Simulation summary

We ran r²SCAN on a Zn atom (bonded to 4 O; to 5 O without the defect; 2.51 Å from the defect) at an O vacancy (charge 0; the missing O was bonded to 2 Ga and 3 Zn; nearest metals Zn at 1.7 Å, Ga at 1.7 Å, Ga at 2.3 Å, Zn at 2.4 Å and Zn at 2.5 Å) in reduced-density amorphous InGaZnO4 (ρ = 5.53 g cm⁻³) (remark: such values missed their lab check; a learned potential made the glass) and found that its C_Q (e²qQ/h) of ⁶⁷Zn is 15.2 MHz and its asymmetry ηQ of the quadrupole coupling tensor is 0.56.